With HSE06 on r2SCAN geometries, we obtain for an In atom (bonded to 6 O at 2.12 to 2.49 Å) (the lower in coupling of 2 such) in amorphous In-Ga-Zn oxide (In:Ga:Zn = 3:2:1) (defect-free, quenched sample 3) (remark: such values missed their lab check, which had only other elements; a learned potential made the glass) a C_Q (e²qQ/h) of ¹¹⁵In of -263 MHz. With hybrid DFT (HSE06), we obtain for the (v<sub>O</sub>–Y<sub>Hf</sub>) defect complex in hafnium(IV) silicate [I4<sub>1</sub>/amd] (most stable geometry for each charge state) (remark: the pair may not be bound; not checked against measurements) a charge-state -2 relaxation volume, Fermi level pinned to the valence band edge of 7.0 Å³ and a relaxation volume in charge state -2 with the Fermi level at the conduction band minimum of -0.9 Å³. Calculations on the (C<sub>i</sub>–Pt<sub>Si</sub>) defect complex in c-elemental silicon (M<sub>tot</sub> = 1 μ_B at q = +1, M<sub>tot</sub> = 0 μ_B at q = 0, metastable state at q = 0) with HISS (remark: the same atoms are lower as another defect; a lower electronic state was found; such values missed their lab check) yield a ΔE<sub>rel</sub> at q = +1, initial geometry q = 0 of 0.12 eV, a Huang–Rhys factor for lattice relaxation after the charge-state change 0 → +1, evaluated in charge state +1 of 4.3, a 1D effective phonon energy ħΩ, charge +1, +1/0 CCD of 27 meV, a ΔE<sub>rel</sub> at q = 0, initial geometry q = +1 of 0.12 eV, a Huang–Rhys factor for lattice relaxation after the charge-state change +1 → 0, evaluated in charge state 0 of 4.1 and a 1D effective phonon energy ħΩ, charge 0, +1/0 CCD of 28 meV. With DFT (LDA), we obtain for non-polar orthorhombic (Pbcn) HfO2 with Mg on 3.12% of the cation sites and Mo on 3.12% of the cation sites (stress-free, one quasi-random Hf30MgMoO64 cell) (remark: not checked against measurements) an energy relative to the polar orthorhombic Pca2_1 phase of 105.7 meV per formula unit. With DFT (r2SCAN), we obtain for an In atom (bonded to 5 O at 2.10 to 2.19 Å) in In-Zn-O in the amorphous phase (In:Zn at. ratio 1:3) (defect-free, melt-quenched sample 6) (remark: such values missed their lab check, which had only other elements; a learned potential made the glass) a C_Q (e²qQ/h) of ¹¹⁵In of 147 MHz and a η<sub>Q</sub> of 0.83. With r2SCAN+rVV10, we obtain for a free-standing (100) film of 6 cation layers cut from antipolar orthorhombic (Pbca) Hf0.5Zr0.5O2 (indexed on a 10.0 × 5.2 × 5.1 Å cell, Hf and Zr in alternate planes, with 1 HCl taken up on each face per 27 Å² cell) (remark: not checked against measurements; the bare film is only metastable) an energy of adsorption on the initially bare film, per HCl (negative when energetically favoured) of -2.218 eV. With DFT (r2SCAN), we obtain for the Cu<sub>Ti</sub> defect in anatase titanium(IV) oxide (spin state with total moment 5 μB for defect charge +2 and 4 μB for defect charge +1) (remark: the same atoms are lower as another defect; the host also self-traps holes; from an extrapolated curve; such barriers missed their lab check, and real ones can be far lower) a classical hole capture barrier at charge +1 from the configuration coordinate diagram of 0.15 eV and a hole capture barrier from Marcus theory (initial charge state +1) of 0.16 eV. With LC-ωPBE-D3(BJ)/SMD//B3LYP-D4, we obtain for rupture of the Si–O bond of SiF<sub>3</sub>-OSiH<sub>3</sub> (a molecular model of SiO<sub>2</sub>) by H<sub>2</sub>PO<sub>4</sub>⁻-assisted water attack in aqueous medium (3 additional explicit water molecules, 1 M etchant, associative mechanism) (remark: this method missed its lab check) a relative Gibbs energy of the post-reaction complex (25 °C, separated reactants as zero) of -6.9 kJ mol⁻¹.